DFT results

Compound	Method	Remark	Segregation energy from its most stable site in bulk Ru (negative if bound) [eV]
diffusion of Si along the (11-23)[1-100] symmetric tilt GB in hcp Ru	RPBE	the same calculation in r2SCAN missed its lab check	-0.97